Task: estimate the DFT (r2SCAN) result for Ga on Cu's site in amorphous Cu50Ta50 (mean over sites) (remark: not checked against measurements; a learned potential made the glass; only 2 sites gave a value).
Answer: substitution energy with bulk Ga and bulk Cu as reference states -0.61 eV

Q: What does rev-vdW-DF2 give for Pd in place of one Si atom in the top plane of the Si-terminated C49-TiSi2(021) surface (axes a < c < b) (remark: this method missed its lab check on pure metals; the real surface would probably be partly covered by its own adatoms; metastable, as the impurity lies lower away from the site)?
A: The substitution energy of Pd for Si relative to bulk Pd and bulk Si is -0.05 eV and the segregation energy relative to the equivalent site 5.4 Å below the surface (negative if this site is favored) is -0.64 eV.

Task: estimate the rev-vdW-DF2 result for the Zr_Ti defect 0.8 Å beneath the Si/Ti-terminated (210) surface of TiSi (axes b < c < a) (remark: this method missed its lab check on pure metals).
Answer: substitution energy of Zr for Ti relative to bulk Zr and bulk Ti -0.17 eV and segregation energy relative to the equivalent site 5.1 Å below the surface (negative if this site is favored) -0.14 eV

Task: estimate the RPBE on rescaled rev-vdW-DF2 geometries result for substitutional H at a lattice site 3.9 Å below the stepped Ru(101̄5) surface (H sits at the side of the vacancy, whose formation is included) (remark: the same calculation in rev-vdW-DF2 missed its lab check on pure metals).
Answer: substitution energy of H for Ru, H from gaseous ½ H₂, Ru returned to solid Ru 2.46 eV

Q: What does r²SCAN+rVV10 on rescaled rev-vdW-DF2 geometries give for hydrogen replacing one molybdenum atom 1.2 Å beneath the silicon-terminated (101̄1) face of hexagonal MoSi₂ (H sits at the side of the vacancy, whose formation is included) (remark: the same calculation in rev-vdW-DF2 missed its lab check on pure metals; metastable, as the impurity lies lower away from the site)?
A: The substitution energy of H for Mo, H from gaseous ½ H₂, Mo returned to solid Mo is 2.38 eV and the segregation energy relative to the equivalent site 4.6 Å below the surface (negative if this site is favored) is -1.34 eV.

Task: estimate the BEEF-vdW on rescaled rev-vdW-DF2 geometries result for Ru in place of one Al atom 2.9 Å below the Al-terminated NiAl(100) surface (remark: the same calculation in rev-vdW-DF2 missed its lab check on pure metals; the clean slab may be magnetic).
Answer: substitution energy of Ru for Al relative to bulk Ru and bulk Al 1.35 eV

Task: estimate the PBEsol on r²SCAN geometries result for Be_Ni in a-Ni₅₀Ta₅₀ (mean over sites) (remark: not checked against measurements; a learned potential made the glass; only 2 sites gave a value).
Answer: substitution energy with bulk Be and bulk Ni as reference states 0.20 eV

Q: What does rev-vdW-DF2 give for Ga in place of one Ni atom 5.0 Å below the Ni/Si-terminated NiSi(010) surface (axes b < a < c) (remark: this method missed its lab check on pure metals)?
A: The substitutional formation energy E_f (μ_Ga from gaseous GaH₃ minus 3/2 H₂, μ_Ni from ferromagnetic solid Ni) is 0.95 eV.

Q: What does RPBE on r²SCAN geometries give for Zn_Mo in a-MoN (mean over sites) (remark: not checked against measurements; a learned potential made the glass)?
A: The substitution energy with bulk Zn and bulk Mo as reference states is 1.50 eV.

Q: What does DFT (r2SCAN) give for Ag on W's site in amorphous W64B20N16 (mean over sites) (remark: not checked against measurements; a learned potential made the glass)?
A: The substitution energy with bulk Ag and bulk W as reference states is 2.16 eV.

Q: What does RPBE on rescaled rev-vdW-DF2 geometries give for Hf in place of one N atom 4.3 Å below the TiN(100) surface (Hf relaxes off the site) (remark: the same calculation in rev-vdW-DF2 missed its lab check on pure metals)?
A: The ΔE_sub for Hf replacing N, bulk Hf and gas-phase NH₃ − 3/2 H₂ references is 10.42 eV.

Q: What does DFT (r2SCAN) give for Ge_Ti in a-Ti₃₅Al₁₅N₅₀ (mean over sites) (remark: not checked against measurements; a learned potential made the glass)?
A: The substitution energy with bulk Ge and bulk Ti as reference states is 3.92 eV.

Task: estimate the rev-vdW-DF2 result for a single Ge_Si defect in the first atomic layer of Ti₅Si₃(0001) (Si/Ti termination) (remark: this method missed its lab check on pure metals).
Answer: substitution energy of Ge for Si relative to bulk Ge and bulk Si -0.23 eV

Task: estimate the rev-vdW-DF2 result for substitutional Zr at a lattice site 4.0 Å below the ferromagnetic Ni(111) surface (remark: this method missed its lab check on pure metals).
Answer: energy to replace one nickel atom with zirconium, using solid zirconium and ferromagnetic solid nickel as reservoirs -0.90 eV

Q: What does RPBE on r²SCAN geometries give for P_Ti in a-Ti₃₈B₂₅N₃₇ (mean over sites) (remark: not checked against measurements; a learned potential made the glass)?
A: The substitution energy with bulk P and bulk Ti as reference states is 3.38 eV.

Q: What does rev-vdW-DF2 give for Zr-substituted TaSi₂(101̄2) (Si-terminated, one Si → Zr, site depth 0.4 Å) (remark: this method missed its lab check on pure metals)?
A: The substitution energy of Zr for Si relative to bulk Zr and bulk Si is 0.58 eV and the segregation energy relative to the equivalent site 4.2 Å below the surface (negative if this site is favored) is -1.14 eV.